Formula  System  Functional  Remark  Mean harmonic wavenumber weighted by IR intensity [cm-1]
α-cristobalite SiO2(101) surface with 4.9 single silanol groups per nm²  band of the Si-O stretch of OH bonded to Si (mixed with the motion of the slab's own bonds; bend of OH bonded to Si; the higher in wavenumber of 2 such; 4 modes per cell) at the reacting site after the step O-H* + MoCl5 → O-MoCl4* + HCl, 1.6 nm² supercell  rev-vdW-DF2  such values missed their lab check in r2SCAN+rVV10; the product may have lower forms  953